Calculated properties

r2SCAN+D3(BJ) gives the point defect Cl$_\text{S}$ (site 2 of 3) in 6H-zinc monosulfide (P6$_{3}$mc) (1/18 substitution) (remark: doubtful) a substitution energy of 2.2 eV.
As measured, ZnTe (zincblende, F-43m) has an electron affinity of 3.53 eV. PBEsol gives the (110) surface plane of zinc telluride (ZnTe) (thickness t = 19.3 Å) a CBM depth below vacuum of 3.6 eV.
r2SCAN gives Pb2MgSeTe2 (I4mm) an average volume per atom of 30 Å³/atom.
PBEsol predicts that the (100) surface plane of calcium pernitride (CaN$_{2}$) (I4/mmm) (thickness t = 5.3 Å) has an electron work function of 2.6 eV.
PBE gives GaAl$_{4}$AsP$_{4}$ (I-4) (remark: doubtful: it includes the strain energy of another functional's geometry) a mixing energy relative to GaAl$_{4}$As$_{5}$ and GaAl$_{4}$P$_{5}$ in the I-4 structure of 6.027 meV atom⁻¹.
PW91 predicts that HfTi2Nb3CN5 (Cm) has a DOS within ~0.4 eV of E$_{F}$ of 0.406 states/eV per atom.
optB88-vdW predicts that a neutral Br interstitial in wurtzite LiBr (P63mc) (36-atom cell) has a total spin moment m$_{s}$ of the cell of 1 μB and a maximum site-projected spin moment of 0.333 μB.
PBE+D3 gives a sheet of SnHgSe2 (Cm) (1 layer) (remark: doubtful) an ionization potential (IP) of 5.5 eV.
HSE06@PBE gives the (100) surface of Ag2InAlSe4 (I-4) (9.0 Å film) a computed E$_{g}$ (direct) of 1.644 eV.
PBE predicts that the point defect Ag$_\text{Mg}$ (site 2 of 2) in Mg$_{4}$GeSiO$_{8}$ (P3m1) (25% Ag substitution) has a total spin moment m$_{s}$ of the cell of 1 μB and a maximum site-projected spin moment of 0.436 μB.
PBEsol predicts that the neutral point defect v$_\text{C}$ in YbC$_{6}$ (P6$_{3}$/mmc) (56-atom cell, C-rich growth conditions) (remark: doubtful) has a formation energy of 3.1 eV.
LDA predicts that the neutral point defect v$_\text{Ga}$ in gallium monoarsenide (GaAs) (32-atom host supercell) (remark: doubtful: the moment doesn't fit the electron count, so bands are partly filled on this k-mesh) has a total spin moment m$_{s}$ of the cell of 1.616 μB and a maximum site-projected spin moment of 0.189 μB.
In the lab, BN (cubic, F-43m) shows an electron affinity of -0.3 eV. rev-vdW-DF2 predicts that a 2D sheet of boron nitride (BN) (P-6m2) (N = 2 layers) (remark: doubtful) has a CBM depth below vacuum of 1.7 eV.
PBEsol gives the PtPdSi$_{2}$(100) surface (Pmn2$_{1}$) (thickness t = 3.5 Å) a γ$_{surf}$ of 1.4 J/m^2.
LDA (VWN) predicts that a 2D sheet of 1T-tantalum disulphide (N = 4 layers) has a DOS within ~0.2 eV of E$_{F}$ of 0.488 states/eV per atom.
r2SCAN gives the point defect Nb$_\text{Ti}$ in C54-titanium disilicide (8.33% Nb substitution) a DOS within ~0.4 eV of E$_{F}$ of 0.317 states/eV per atom.